crystal & case & theory & remark & result \\
\hline
gaseous Mo(CO)2(PMe3) & name: dicarbonyl(trimethylphosphine)molybdenum & G0W0@ωB97X-D3(BJ)//ωB97X-D3(BJ) & not checked against measurements & IE of occupied level 1, numbered from the top with degenerate levels merged 6.8 eV; IE of occupied level 2, numbered from the top with degenerate levels merged 7.2 eV; IE of occupied level 3, numbered from the top with degenerate levels merged 10.1 eV; IE of occupied level 4, numbered from the top with degenerate levels merged 12.0 eV; IE of occupied level 5, numbered from the top with degenerate levels merged 13.0 eV; IE of occupied level 6, numbered from the top with degenerate levels merged 13.4 eV \\
gaseous Hf(O)H2 & name: dihydridooxohafnium & G0W0@ωB97X-D3(BJ)//ωB97X-D3(BJ) & not checked against measurements & IE of occupied level 1, numbered from the top with degenerate levels merged 10.4 eV; IE of occupied level 2, numbered from the top with degenerate levels merged 11.2 eV; IE of occupied level 3, numbered from the top with degenerate levels merged 11.4 eV; IE of occupied level 4, numbered from the top with degenerate levels merged 11.4 eV; IE of occupied level 5, numbered from the top with degenerate levels merged 11.7 eV; IE of occupied level 6, numbered from the top with degenerate levels merged 26.3 eV \\
gaseous GaMe2I & name: iododimethylgallium & G0W0@ωB97X-D3(BJ)//ωB97X-D3(BJ) & - & IE of occupied level 1, numbered from the top with degenerate levels merged 9.3 eV \\
gaseous Mo(NMe2)2 & name: bis(dimethylamido)molybdenum & G0W0@ωB97X-D3(BJ)//ωB97X-D3(BJ) & not checked against measurements & IE of occupied level 1, numbered from the top with degenerate levels merged 6.8 eV; IE of occupied level 2, numbered from the top with degenerate levels merged 7.5 eV; IE of occupied level 3, numbered from the top with degenerate levels merged 7.7 eV; IE of occupied level 4, numbered from the top with degenerate levels merged 8.1 eV; IE of occupied level 5, numbered from the top with degenerate levels merged 8.2 eV; IE of occupied level 6, numbered from the top with degenerate levels merged 8.5 eV \\